Computed values

According to r²SCAN, orthorhombic Cd2PdNd in Cmcm has a formation energy of -0.60 eV/atom. At the r²SCAN level, orthorhombic SnNiYb in Pnma shows a V_zz at the Ni nucleus of 2.57 ×10²¹ V/m², an EFG asymmetry parameter η at the Ni site of 0.44, a magnitude of C_Q(Ni) of 10.0 MHz, a highest pure quadrupole resonance frequency of nickel of 5.19 MHz, a V_zz at the Sn nucleus of 10.0 ×10²¹ V/m² and an EFG asymmetry parameter η at the Sn site of 0.04.